{"formula": "O-covered Mo(110) (0.50 ML, threefold sites, 2×1)", "case": "C atom (bonded to H, 2 C and Hf; one of 10 alike) of intact adsorbed HfCp2Cl2, surface coverage 0.89 nm⁻²", "xc": "r²SCAN ΔSCF on r²SCAN+rVV10 geometries", "remark": "not checked against measurements", "initial-state part of the C 1s shift (relative to C bonded to H, 2 C and Hf in gaseous HfCp2Cl2, after adding the adsorbate-free surface's work function) [eV]": 1.22}
{"formula": "bare Al(111)", "case": "C atom (bonded to 3 H and C; one of 4 alike) of intact adsorbed Si(OEt)4, coverage 0.91 per nm²", "xc": "r²SCAN ΔSCF on r²SCAN+rVV10 geometries", "remark": "not checked against measurements", "initial-state part of the C 1s shift (relative to C bonded to 3 H and C in gaseous Si(OEt)4, after adding the adsorbate-free surface's work function) [eV]": 1.25}
{"formula": "Ru(0001) slab with an ordered (2×2) overlayer of O adatoms in threefold hcp positions (¼ monolayer)", "case": "C atom (bonded to 2 H, N and C; one of 2 alike) of intact adsorbed SiH3(NEt2), surface coverage 0.99 nm⁻²", "xc": "r²SCAN ΔSCF on r²SCAN+rVV10 geometries", "remark": "not checked against measurements; at best metastable, as a reacted form is lower", "initial-state part of the C 1s shift (relative to C bonded to 2 H, N and C in gaseous SiH3(NEt2), after adding the adsorbate-free surface's work function) [eV]": 0.92}
{"formula": "clean Cu(111)", "case": "C atom (bonded to 3 H and C; one of 2 alike) of intact adsorbed Et2S, surface coverage 1.14 nm⁻²", "xc": "r²SCAN ΔSCF on r²SCAN+rVV10 geometries", "remark": "not checked against measurements", "initial-state part of the C 1s shift (relative to C bonded to 3 H and C in gaseous Et2S, after adding the adsorbate-free surface's work function) [eV]": 1.48}